DFT results

PBEsol run on RhTaGe (#216) (remark: doubtful) finished: hole mass (harmonic mean over directions) = 0.506 m_e
MACE-MPA-0 (machine-learned potential) run on beryllium telluride (#216), ε_[001] = +0.75%, uniaxial finished: energy relative to the unstrained cell = 0.264 meV/atom, uniaxial stress, positive in tension = 0.492 GPa
PBEsol run on Pd3Mg2As (#166) finished: density of states within about 0.2 eV of the Fermi level = 0.506 states/eV per atom, shear modulus (Hill average) = 44.68 GPa, Young's modulus (Hill average) = 119.7 GPa, elastic constant C11 = 182.2 GPa, elastic constant C12 = 90.77 GPa, elastic constant C13 = 87.25 GPa
r²SCAN+SOC run on NbWGeSi3 (#8) (remark: doubtful: it includes the strain energy of another functional's geometry) finished: formation energy = -0.3 eV/atom
PBEsol run on Al2InBN4 (#111), ε_[001] = +2.4%, uniaxial finished: volume = 10 Å³/atom
HSE06 run on RhMgBa2 (#160) (remark: doubtful: it includes the strain energy of another functional's geometry) finished: formation energy = -0.3 eV/atom
LDA run on RhPt2Zn (Cmmm), -4.5% biaxial strain in the (001) plane, other dimensions held (remark: without LO-TO splitting) finished: highest zone-center phonon frequency = 304 cm-1
HSE06 run on ordered Sn0.75Ge0.25O2 (#115), -2% (110) biaxial strain finished: theoretical smallest direct gap = 3.550 eV
r²SCAN+D3(BJ) run on Pt2Te3S (P-3m1) finished: highest zone-centre vibration of the computed cell = 288.5 cm⁻¹
HSE06 run on NiAu2In4 (R-3m) finished: volume = 22 Å³/atom
r²SCAN run on AuCaSr2 (#38) finished: volume = 40 Å³/atom
r²SCAN+D4 run on BiLiS2 (#166), (0001)-plane biaxial strain: +1.5%, cell clamped out of plane finished: energy relative to the unstrained cell = 3.728 meV/atom, mean in-plane stress, positive in tension = 1.898 GPa
vdW-DF run on PtHgCl6 (#12) finished: hole mass (harmonic mean over directions) = 2.166 m_e, shear modulus (Hill average) = 6.43 GPa, Young's modulus (Hill average) = 17.53 GPa, Poisson's ratio (Hill average) = 0.363
LDA run on MoBr6 (#162), at p = 3 GPa (remark: without LO-TO splitting) finished: highest zone-center phonon frequency = 247 cm-1
LDA run on CdSnGeZnO4 (#6) (remark: doubtful: the cell and its end members may not have kept one structure) finished: energy of mixing from CdSn2ZnO4 and CdGe2ZnO4 in the Pm structure = 22.97 meV/atom
PBEsol+DMFT run on Co4Ca2B4ON (#65), ε_[100] = +2.4%, uniaxial finished: theoretical band gap = 0.0 eV
PBEsol run on wurtzite beryllia (#186), ε_[1-100] = +1%, uniaxial finished: lowest optical phonon at the zone centre (negative if imaginary) = 323.3 cm⁻¹, mean electronic relative permittivity = 3.131, long-wavelength refractive index (mean over directions) = 1.769; vs experimental value: unstrained BeO (P63mc): electronic permittivity = 3 (optical dielectric constant); unstrained BeO (bromellite (wurtzite type), P63mc): refractive index = 1.719 (at 589 nm)
PET-OMat-S (machine-learned potential) run on Ga4Mo3VHf4 (#121) finished: formation energy = -0.3 eV/atom
r²SCAN run on ZnCd2Se3 (#119), at p = 3 GPa finished: volume = 25 Å³/atom
vdW-DF3-opt1 run on YFCl2 (#194) (remark: without LO-TO splitting) finished: highest zone-center phonon frequency = 400 cm-1
PET-OMat-S (machine-learned potential) run on Al2SrSb2 (#166) finished: bulk modulus = 42 GPa
r²SCAN run on Zn4CdS3Se2 (#160) finished: formation energy = -0.9 eV/atom
MS-PBEl run on PdScGe (#189) finished: volume = 17 Å³/atom
r²SCAN run on magnesium hexafluorostannate (#225), at p = 16 GPa (remark: without LO-TO splitting) finished: highest zone-center phonon frequency = 802 cm-1
PBEsol run on Sn3Rh3Zr3Li2Na (#44), at p = 6 GPa finished: lowest optical phonon at the zone centre (negative if imaginary) = 103.9 cm⁻¹
PET-OMat-S (machine-learned potential) run on Pd2PtMg (#123) finished: elastic constant C44 = 77.56 GPa, Poisson's ratio (Hill average) = 0.365, longitudinal speed of sound in a polycrystal = 4.157 km/s, transverse speed of sound in a polycrystal = 1.915 km/s, elastic Debye temperature = 257.2 K
BEEF-vdW run on TiHf3CN3 (#123), lattice fixed to that of Hf3ZrCN3 finished: density of states within about 0.2 eV of the Fermi level = 0.351 states/eV per atom
r²SCAN run on ordered MgTe0.25S0.75 (#8) finished: highest zone-centre vibration of the computed cell = 344.5 cm⁻¹, energy of mixing from MgTe and MgS in the P63mc structure = 49.95 meV/atom
HSE06 run on AlSc3O (#221) finished: density of states within about 0.4 eV of the Fermi level = 0.550 states/eV per atom
DD-RSH-CAM+SOC run on PbSrNa2Cl6 (#146), +1.12% shear deformation between [11-20] and [1-100] finished: theoretical smallest direct gap = 6.352 eV
WC run on MoHf3N (#221) (remark: doubtful: it includes the strain energy of another functional's geometry) finished: formation energy = -0.7 eV/atom
LDA run on titanium mononitride (#187) finished: formation energy = -1.8 eV/atom; vs experimental value: TiN (face-centred cubic, Fm-3m): formation enthalpy = -1.75 eV/atom